Calculated properties

Calculations on a tantalum-for-titanium substitution in L12 Pd3Ti (substituted fraction x = 1/8) with HSE (remark: doubtful: it includes the strain energy of another functional's geometry) yield a substitutional energy of 1.22 eV.
Calculations on a scandium-for-yttrium substitution (6-fold site) in CuY3O6 in P-1, #2 (substituted fraction x = 1/9) with r²SCAN yield a substitutional energy of 0.22 eV.
With PET-OMat-S (machine-learned potential), we obtain for a gold-for-zinc substitution in ZnAg2Cl4 in I-4, #82 (substituted fraction x = 1/5) a substitutional energy of 2.90 eV.
Calculations on Ru substituting for Al (next to 8 Al and 3 Mn) in γ2-Mn5Al8 in R3m (1 in 16) with r²SCAN yield a substitutional energy of -1.39 eV.
Calculations on Sn substituting for Mg in Mg2YPt9 in P4/mmm (1 in 4) with BLYP (remark: doubtful: it includes the strain energy of another functional's geometry) yield a substitutional energy of 1.71 eV.
Calculations on Co substituting for Ni (next to 3 Ge) in La2Ni2GeSi in P-6m2 (1 in 8) with SevenNet-0 (machine-learned potential) yield a substitutional energy of 0.48 eV.
With r2SCAN+D3(BJ), we obtain for an antimony-for-selenium substitution (site 3 of 4) in 4Ha-tantalum diselenide (substituted fraction x = 1/24) a substitutional energy of 2.30 eV.
Calculations on an iron-for-manganese substitution in Pd6MnCr in P4/mmm, #123 (substituted fraction x = 1/4) with SevenNet-l3i5 (machine-learned potential) yield a substitutional energy of 1.21 eV.
With DFT-LDA, we obtain for a silicon-for-tin substitution in NiAs-type SnPt in P6_3/mmc, #194 (substituted fraction x = 1/24) (remark: doubtful: it includes the strain energy of another functional's geometry) a substitutional energy of 0.24 eV.
Calculations on a boron-for-silicon substitution (next to 3 Ge and 1 Sn) in ordered Si0.5Ge0.25Sn0.25 in R-3m, #166 (substituted fraction x = 1/16) with r²SCAN yield a substitutional energy of 1.24 eV.
Calculations on a tantalum-for-indium substitution (7-fold site) in In7Pd3 in Im-3m, #229 (substituted fraction x = 1/28) with r²SCAN yield a substitutional energy of 2.29 eV.
With SevenNet-0 (machine-learned potential), we obtain for a lead-for-antimony substitution in Pd6SiSb2 in P31m, #157 (substituted fraction x = 1/12) a substitutional energy of 0.49 eV.
Calculations on a cadmium-for-palladium substitution (next to 2 Pd and 8 Ti) in Pd5Ti3 in P4/mmm, #123 (substituted fraction x = 1/20) with GGA-PBEsol yield a substitutional energy of 1.06 eV.
With PET-OMAD-S (machine-learned potential), we obtain for an aluminum-for-silicon substitution (site 2 of 2) in magnesium silicide in P-62m, #189 (substituted fraction x = 1/18) a substitutional energy of 0.66 eV.
With HSE, we obtain for a phosphorus-for-carbon substitution (site 2 of 2) in W4C3 in I4/mmm, #139 (substituted fraction x = 1/15) a substitutional energy of 1.88 eV.
With rev-vdW-DF2, we obtain for an indium-for-chromium substitution in A15 trichromium silicide (substituted fraction x = 1/24) (remark: doubtful: it includes the strain energy of another functional's geometry) a substitutional energy of 3.96 eV.
With PET-OMat-S+D3(BJ) (machine-learned potential), we obtain for a manganese-for-silver substitution in SnAg2MgSe4 in I-42m, #121 (substituted fraction x = 1/10) a substitutional energy of -0.50 eV.
Calculations on a copper-for-iron substitution in TlFe2Se2 in I4/mmm, #139 (substituted fraction x = 1/10) with GGA-PBEsol yield a substitutional energy of 0.19 eV.
With MACE-MPA-0 (machine-learned potential), we obtain for Ge substituting for O (site 3 of 9) in Ba2Ru7O18 in P-1 (1 in 18) a substitutional energy of 2.27 eV.
With HSE, we obtain for a gold-for-hafnium substitution in WHfSi in Pnma, #62 (substituted fraction x = 1/8) a substitutional energy of 3.19 eV.
Calculations on a lead-for-niobium substitution in niobium tetratelluride in C2/c, #15 (substituted fraction x = 1/6) with r²SCAN (remark: doubtful: it includes the strain energy of another functional's geometry) yield a substitutional energy of 2.40 eV.
Calculations on a hafnium-for-zirconium substitution (6-fold site) in AlZr3N2 in P6_3/mmc, #194 (substituted fraction x = 1/24) with optPBE-vdW yield a substitutional energy of -0.04 eV.
With DFT-LDA, we obtain for a niobium-for-yttrium substitution in zircon-type yttrium orthovanadate (substituted fraction x = 1/6) (remark: doubtful: it includes the strain energy of another functional's geometry) a substitutional energy of 4.76 eV.
With HSE, we obtain for Zn substituting for Si in beta-Y2Si2O7 in C2/m (1 in 6) a substitutional energy of 10.06 eV.